Calculated properties

r2SCAN+U predicts that K4Np3O12Sm (space group P-1) has a volume per atom of 15.9 Å^3/atom. r2SCAN+U gives FeMgO4Ti (space group P4_1) a volume per atom of 11.0 Å^3/atom. r2SCAN+rVV10 gives GeLa4Sb2Te (space group P2/m) a volume per atom of 33.5 Å^3/atom. r2SCAN+rVV10 gives Cs5HI4 (space group I4) a volume per atom of 52.0 Å^3/atom. r2SCAN+rVV10 predicts that MoO2Rb2S2 (space group C2/c) has a volume per atom of 24.5 Å^3/atom. r2SCAN+U predicts that Ge2O11Rb3U2 (space group P2_1/c) has a volume per atom of 18.1 Å^3/atom. r2SCAN gives AlNiRuZn (space group Pmmm) a volume per atom of 12.5 Å^3/atom. r2SCAN predicts that CuNb2Pd (space group P4/mmm) has a volume per atom of 15.5 Å^3/atom.